Computed values

## gaseous BF3(thf), name: trifluoro(tetrahydrofuran)boron
G0W0@ωB97X-D3(BJ)//ωB97X-D3(BJ) results
remark: not checked against measurements
binding energy of occupied level 16 counted down from the HOMO, degenerate levels counted once: 21.0 eV
binding energy of occupied level 17 counted down from the HOMO, degenerate levels counted once: 21.3 eV
binding energy of occupied level 18 counted down from the HOMO, degenerate levels counted once: 25.1 eV
binding energy of occupied level 19 counted down from the HOMO, degenerate levels counted once: 26.4 eV
binding energy of occupied level 20 counted down from the HOMO, degenerate levels counted once: 33.7 eV
binding energy of occupied level 21 counted down from the HOMO, degenerate levels counted once: 36.3 eV